Calculated properties

We ran DFT (r2SCAN) on cubic GaP (No. 216) (tensile loading in the [111] direction, uniaxial stress state) and found that its lowest phonon frequency (over a small supercell's wavevectors without the translations, negative if imaginary, at 15% tensile strain) is 2.40 THz.